Compound; Case; Method; Remark; Energy of the initial state relative to the neutral dangling bond alone and H2O in the gas [eV]; Energy of the final state relative to the neutral dangling bond alone and H2O in the gas [eV]
Ge3≡Ge• dangling bond near the SiO2/Ge(001) interface; 1.1 Å into the Ge from interface 2, total charge 0, reaction: Ge• + H2O → Ge-OH + H; r2SCAN+rVV10; "one path at one site in one model; the released atom ends up bonded, not free; not checked against measurements"; -0.62; 0.42